At the r²SCAN level, a Zn atom (bonded to 4 O; 3.65 Å from the defect) at an O vacancy holding one H (charge +1; as H on metal; the missing O was bonded to 2 In and 2 Zn; nearest metals In at 1.8 Å, In at 2.1 Å, Zn at 2.4 Å, Zn at 2.7 Å and Zn at 2.9 Å) in amorphous In-Ga-Zn oxide (In:Ga:Zn = 5:1:6) (remark: not checked against measurements; a learned potential made the glass; includes a lasting rearrangement of the glass; without the cell's charged background, about 0.2 eV higher per unit of positive charge; with the core hole its sign may differ) shows an initial-state ΔBE(Zn 1s) vs. the Zn mean in the defect-free film of 0.23 eV and an initial-state zinc 1s core-electron binding energy minus that of the same atom without the defect of 0.14 eV. At the PW6B95-D3(BJ)//ωB97X-D3(BJ) level, the gas-phase protolysis Ni(CH2CHCH2)Cp + HN(CH3)2 → Ni(N(CH3)2)Cp + CH3CHCH2 (remark: the same calculation in ωB97M-V missed its lab check on activation energies) shows a ΔH‡(298 K) relative to separated reactants on the singlet surface of 75.4 kJ mol⁻¹. At the r²SCAN level, interstitial Ni in ZrC in Fm-3m (remark: not checked against measurements) shows a dissolution energy of Ni, referenced to bulk Ni of 4.32 eV. At the PBE0-D3(BJ) on r2SCAN+rVV10 geometries level, the reaction In-O + HBr → In-Br + H-O of one molecule with one In-O bond in InGaZnO$_4$ in non-crystalline form (at a representative 2.08 Å In–O bond, with the attacked In coordinated by 6 O, and the leaving O by 2 Ga and 2 In at 104°, 122° and 131° to that bond) (remark: a learned potential made the glass; the molecule falls apart with no barrier; the attacked bond doesn't fully break) shows a calculated Γ-point band gap of the product supercell of 3.29 eV. According to HSE06//r2SCAN+rVV10, the removal of one surface atom as H2O(g) on rearranged form of hydroxylated hexagonal La2O3(0001), with OH, after adsorbing 3.3 HCl per nm² (1.20 nm² cell) (remark: not checked against measurements; a rebuilt layer, which a real surface needn't reach; an upper bound) has a removal energy of the most easily removed site found, with surface species providing any ligands of 1.92 eV. At the LAK on r2SCAN geometries level, MgZnO2 (Pmc21) with Zr on 12.5% of the Zn sites (2.6×10²¹ cm⁻³) (ordered alloy, periodic array of neutral dopants, at the undoped r2SCAN lattice, no spin-orbit coupling) (remark: not checked against measurements; the host is distorted throughout the cell) shows a calculated eigenvalue gap between occupied and empty bands of the doped system on the k-mesh used of 2.029 eV. At the HSE06 level, the (Se$_{Si}$ + B$_{Si}$) complex in diamond cubic Si in No. 227 (M$_{tot}$ = 0 μ_B at q = +1, M$_{tot}$ = 1 μ_B at q = 0) (remark: such energies were too low in their lab check) shows a vertical luminescence energy for conduction-band electron capture, initial defect charge +1 of 0.24 eV, a vertical absorption energy for exciting an electron from the defect at charge 0 to the conduction band of 0.30 eV, a vertical emission energy for recombination of a valence band hole with the defect in charge state 0 of 0.84 eV and a vertical optical transition energy for hole ionization at q = +1 of 0.90 eV. At the PBEsol level, the band of the torsion of OH bonded to Hf (one mode per cell) at the reacting site before the step O-Hf(C5H5)(NMe2)(OH)* + H2O → O-Hf(C5H5)(OH)2* + HNMe2 (earlier: HfCp(NMe2)3 binds at O-H and loses NMe2 as HNMe2, then H2O replaces the grafted group's NMe2 with OH, releasing HNMe2) on α-cristobalite SiO$_2$(101) slab bearing 4.9 single silanols (≡Si-OH) per square nanometer of surface (A$_{cell}$ = 1.6 nm²) (remark: such values missed their lab check in r2SCAN+rVV10; less sure, as it couples to atoms that were held) shows a harmonic wavenumber of 601 1/cm. At the harmonic transition-state theory on optB88-vdW//rev-vdW-DF2 level, the reaction of adsorbed RhCl(CO)$_2$ with adsorbed H to give adsorbed Rh(CO)$_2$ and adsorbed HCl on Rh(211) pre-covered with 11.2 H atoms per nm² (lateral cell area: 1.07 nm²) (remark: the same calculation in rev-vdW-DF2 missed its lab check on clean surfaces' barriers; the barrier may be too low, as DFT didn't follow the whole path; DFT didn't follow the whole path; may be too fast, as any rise to the separated fragments isn't counted) shows a log10 of the forward rate coefficient in s⁻¹ per surface site at 200 °C, for unit coverages of the reactants of 0.3, a log10 of the forward rate coefficient in s⁻¹ per surface site at 300 °C, for unit coverages of the reactants of 2.9 and a log10 of the forward rate coefficient in s⁻¹ per surface site at 400 °C, for unit coverages of the reactants of 4.7. At the r2SCAN ΔSCF level, the (Sn$_{In}$ + P$_{In}$) complex in zinc blende InP in No. 216 (charge +1, atom: In with 4 P at 2.54 to 2.62 Å, 4.1 Å from the defect) (remark: such values missed their lab check, which had only other elements; one k-point can split like atoms by about 0.3 eV) shows a binding-energy shift of the In 3d photoemission peak from its position in the defect-free material of 0.37 eV, an initial-state term of ΔE$_B$(In 3d) (defective minus perfect crystal) of 0.41 eV and a final-state term of the In 3d CLS (referenced to the defect-free bulk) of -0.04 eV. According to r2SCAN on HSE06 geometries, the (Mn$_{Ga}$ + Cd$_{Ga}$) complex in wurtzite GaN in No. 186 (charge state +1, S = 1, approximately Cs symmetry) has a total spin-up minus spin-down population of the Cd atoms of 0.01 electrons, a total spin-up minus spin-down population of the Ga atoms of 0.11 electrons, a total spin-up minus spin-down population of the Mn atoms of 1.96 electrons and a total spin-up minus spin-down population of the N atoms of -0.07 electrons. According to r2SCAN with half a core hole, an O atom (neighbours In at 2.05 Å (which has 4 O), In at 2.15 Å (5 O), In at 2.25 Å (5 O), In at 2.38 Å (6 O); 2.63 Å from the defect) at an O vacancy (charge +2; the missing O was bonded to 2 In and 2 Zn; nearest metals Zn at 2.3 Å, In at 2.4 Å, In at 2.4 Å, Zn at 2.7 Å and In at 3.8 Å) in indium zinc oxide (amorphous, 5 In per 1 Zn) (1 eV broadening, energies calibrated against the measured ZnO peak) (remark: such values missed their lab check; a learned potential made the glass) has an oxygen K-edge photoabsorption onset (defined by σ reaching 0.25 Mb) of 530.93 eV, a centroid energy of the O K-edge absorption spectrum between 528 and 548 eV of 538.23 eV, an energy position of peak 1 of 3 in the O K-edge X-ray absorption near-edge structure of 533.2 eV, a position of the 2nd of 3 oxygen K-edge absorption peaks of 537.9 eV and an O K-edge XANES peak position (peak 3 of 3) of 541.5 eV. According to r2SCAN+rVV10, a gain peak (mostly the antisymmetric deformation of CH3 bonded to Si; the lower in wavenumber of 2 such) in the infrared difference spectrum (after less before, reacting groups only, field normal to the surface, 20 cm-1 line width) of the step O-H* + SiMe3(NMe2) → O-SiMe3* + HNMe2 on hydroxylated (111) facet of bixbyite-structured Y$_2$O$_3$ with 3.1 bridged OH groups/nm² (A$_{cell}$ = 1.9 nm²) (remark: such values missed their lab check in r2SCAN+rVV10; the product may have lower forms) has a harmonic wavenumber of 1447 1/cm. According to HSE06, the (Ta$_{Hf}$ + In$_{Hf}$) complex in monoclinic HfO$_2$ in No. 14 (charge +1, spin 1/2, about C1 symmetry, nucleus: O with 2 Hf at 2.14 to 2.23 Å and 1 In at 2.20 Å, with the most spin) has an isotropic part of the ¹⁷O hyperfine tensor of -46.9 MHz, an axial component of the ¹⁷O hyperfine tensor, (A∥ − A$_{iso}$)/2 of -124 MHz, an e²qQ/h for ¹⁷O of -14.1 MHz, an EFG asymmetry parameter η of 0.17, a N↑ − N↓ in the atom's Voronoi cell of 0.839 electrons and a l = 0 projected spin population in the atom's PAW sphere of 0.012 electrons. According to r²SCAN, an O atom (bonded to 1 In and 2 Ga; 2.73 Å from the defect) at an O vacancy holding one H (charge +1; as H on metal; the missing O was bonded to 2 In and 1 Ga; nearest metals Ga at 1.7 Å, In at 2.1 Å, In at 2.3 Å, Ga at 3.4 Å and Ga at 3.5 Å) in indium gallium oxide (amorphous, 1 In per 2 Ga) (remark: such values missed their lab check; a learned potential made the glass) has a ¹⁷O quadrupole coupling constant (C_Q) of 6.36 MHz and an EFG asymmetry parameter η of 0.34. According to r²SCAN, an O atom (bonded to 3 In and 1 Zn; 3.16 Å from the defect) at interstitial H (charge +1; as a hydroxyl; nearest metals Zn at 2.4 Å, Zn at 2.4 Å, In at 2.5 Å, In at 2.6 Å and In at 2.7 Å) in amorphous In-Ga-Zn-O (In:Ga:Zn = 2:1:3) (remark: not checked against measurements; a learned potential made the glass; without the cell's charged background, about 0.2 eV higher per unit of positive charge; with the core hole its sign may differ) has an initial-state ΔBE(O 1s) vs. the O mean in the defect-free film of -0.23 eV and an initial-state oxygen 1s core-electron binding energy minus that of the same atom without the defect of 0.18 eV. At the PBEsol at r2SCAN's lattice level, the (H$_{i}$ + V$_{Ge}$) complex in rutile GeO$_2$ in No. 136 (charge -3, Cs symmetry, local vibrational mode: the highest of 2, mainly a stretch of O-H) shows a harmonic wavenumber of 3158 1/cm. According to PBEsol (partly with r2SCAN force constants) + T-matrix and Boltzmann transport, the Y$_{Si}$ defect in beta-SiC (defect conc. 1E20/cm3, q = +1, 2 unpaired e⁻, excl. free-carrier scattering) (remark: the same calculation in r2SCAN missed its lab check on dopants that give free carriers; the defect's scattering is probably a little low; leaves out scattering by the defect's spin or reorientation; may not be converged in the phonon mesh; from a small supercell, whose images affect the defect strongly) has a relative reduction in κ$_{ph}$ (300 K) of 68 % and a 300 K thermal resistivity rise due to defects of 4.4 m K/kW. At the TASK level, an O vacancy with 2 N in place of 2 O beside it near the interface of amorphous Al$_2$O$_3$ on amorphous InGa$_3$Zn$_2$O$_8$ (in the amorphous InGa$_3$Zn$_2$O$_8$, 0.3 Å away from interface 1) (remark: one site in one model; a metastable level in HSE06; involves a charge at which two N have bonded as N2 or its anion; includes a wider rearrangement of the stack; the same calculation in HSE06 missed its lab check) shows a Fermi level above the amorphous InGa$_3$Zn$_2$O$_8$ VBM at which charge states +5 and +4 have equal formation energy of 1.21 eV. According to HSE06, the W$_{Ti}$ defect in antiferrodistortive SrTiO$_3$ (M$_{tot}$ = 0 μ_B at q = +2, M$_{tot}$ = 1 μ_B at q = +1) (remark: depends on the cell's size; may include a distortion of the host itself; from an extrapolated curve; such barriers missed their lab check, and real ones can be far lower) has a Marcus-theory energy barrier to electron capture, initial charge +2 of 0.15 eV and a Marcus activation energy for hole capture by the defect in charge state +1 of 2.42 eV. At the rev-vdW-DF2 level, the transition state for F diffusion into Mo(111) (5.8 F nm⁻² adsorbed layer with 3 atoms per cell, most weakly bound atom, between its lowest-energy site at depth 0 to 2.15 Å and that at depth 2.15 to 4.3 Å, other atoms of the layer left on the surface) shows a Δr$_{max}$ of the host atoms (due to all F in the cell) of 0.50 Å and an energy cost of the host-lattice distortion caused by all F atoms in the cell together of 2.42 eV. At the r2SCAN+rVV10 on rescaled rev-vdW-DF2 geometries level, Sc in place of one Al atom 4.4 Å below the Al/Ir-terminated IrAl(110) surface (remark: the same calculation in rev-vdW-DF2 missed its lab check on pure metals) shows a substitution energy E$_{sub}$ (Sc on the Al site, elemental solid reference states) of 0.06 eV. According to r²SCAN, a V_O–N pair near the orthorhombic Hf$_{0.5}$Zr$_{0.5}$O$_2$(100)/amorphous Al$_2$O$_3$ heterointerface (in the amorphous Al$_2$O$_3$, 0.0 Å away from interface 1) (remark: one site in one model; the same calculation in HSE06 missed its lab check) has a trap level E$_t$(+2/+1) referenced to E$_V$ of orthorhombic Hf$_{0.5}$Zr$_{0.5}$O$_2$ of 1.09 eV, a trap level E$_t$(+1/0) referenced to E$_V$ of orthorhombic Hf$_{0.5}$Zr$_{0.5}$O$_2$ of 1.44 eV and a trap level E$_t$(0/-1) referenced to E$_V$ of orthorhombic Hf$_{0.5}$Zr$_{0.5}$O$_2$ of 1.74 eV. According to PBEsol on r2SCAN geometries, one impact of a neutral 5 eV O atom on clean β-Si$_3$N$_4$ (0001) surface after reconstruction (incident along the normal, aimed at a point 0.1 Å from the highest Si atom, on a line that passes 0.10 Å from Si 0.6 Å below the top and 1.66 Å from N at the top, slab at 0 K, at the moment of the greatest force on the projectile) (remark: not checked against measurements; one trajectory, not a mean) has a system potential energy measured from that of the unperturbed target and the free projectile of 2.74 eV. At the PBEsol on r2SCAN geometries level, the Mn$_{Si}$ defect in ZrSi$_2$ in No. 63 (most stable of the symmetry-inequivalent sites) (remark: not checked against measurements) shows a Mn impurity formation energy, referenced to bulk Mn and bulk Si of 1.31 eV. At the r²SCAN level, N on O's site next to Ta on Zr's site in monoclinic ZrO2 in P21/c (charge 0, on the O site with 4 Zr at 2.15 to 2.27 Å) (remark: such values missed their lab check, which had only other elements) shows a Zr 3d binding-energy shift from the defect-free crystal in the initial-state approximation (average of 2 atoms 2.7 Å from the defect center) of -0.23 eV, an initial-state Zr 3d BE shift vs. pristine bulk (one atom, 3.1 Å from defect center) of -0.10 eV and an initial-state Zr 3d BE shift vs. pristine bulk (one atom, 4.6 Å from defect center) of 0.11 eV. At the r²SCAN level, wz-ZnS with a cation-site Mg concentration of 25% (σ = 0, single SQS configuration, Zn$_{36}$Mg$_{12}$S$_{48}$) (remark: not checked against measurements) shows an ε$_{11}$^S (static, ⊥ c) of 7.76, a c-axis static dielectric constant, strain-clamped of 8.25, an ε∞ (E ⊥ c) of 4.90 and an electronic dielectric constant along [0001] of 4.99. At the HISS level, the Cu$_{Ti}$ defect in anatase TiO$_2$ (M$_{tot}$ = 2 μ_B at q = -1, M$_{tot}$ = 1 μ_B at q = -2) (remark: a lower electronic state was found; such barriers missed their lab check, and real ones can be far lower) shows a Marcus-theory energy barrier to electron capture, initial charge -1 of 0.36 eV. According to optB88-vdW on rev-vdW-DF2 geometries, an ordered monolayer of the carboxylic acid C19H38O2 (R-COOH → RCOO* + ½ H2, R = octadecyl) on bare Co(0001) (4.76 molecules per nm², 1 per cell) (remark: not checked against measurements; uncertain by about 0.2 μB) has a change in spin moment of the ferromagnetic slab upon adsorption of -0.1 μB per molecule. According to transition-state theory on PBEsol with r2SCAN+rVV10's prefactor, a single aluminum adatom on gold (111) subjected to 1.5% in-plane biaxial compression (remark: not checked against measurements; only a scale, as the barrier is under 3 kT) has a rate constant k$_{hop}$(250 °C) per path, easiest direction of 2.9e+11 s⁻¹ and a rate constant k$_{hop}$(400 °C) per path, easiest direction of 5.1e+11 s⁻¹. According to ωB97M-V//ωB97X-D3(BJ), the gas-phase formation of Ta(CH$_3$)$_2$BrCl$_2$ and CH$_4$ from Ta(CH$_3$)$_3$Cl$_2$ and HBr by protonolysis (remark: this method missed its lab check on transition metals' reaction enthalpies) has a ΔH of reaction at 298 K of -149.5 kJ mol⁻¹, a Gibbs free energy change for the reaction at 100 °C and 1 bar of -146.6 kJ mol⁻¹, a Gibbs free energy change for the reaction at 200 °C and 1 bar of -145.8 kJ mol⁻¹, a Gibbs free energy change for the reaction at 300 °C and 1 bar of -144.9 kJ mol⁻¹ and a Gibbs free energy change for the reaction at 400 °C and 1 bar of -143.8 kJ mol⁻¹. At the HISS level, the (Bi$_{Ge}$ + As$_{Ge}$) complex in diamond-cubic Ge in No. 227 (M$_{tot}$ = 0 μ_B at q = +2, M$_{tot}$ = 1 μ_B at q = +1) (remark: one charge is never the lowest (negative U); the pair isn't bound at some charges; such barriers missed their lab check, and real ones can be far lower) shows a classical hole capture barrier at charge +1 from the configuration coordinate diagram of 0.14 eV.